Calculated properties

We ran r2SCAN on the fcc Ir(111)/Si/fcc Ir(111) junction with 12.1 Si atoms per nm² (bottom to top, close-packed rows parallel, leads twinned) (remark: an idealized interface) and found that its mean Bader net charge q of the Si atoms in the interfacial layer is 1.51 e and its d_min(Si-Ir) is 2.40 Å.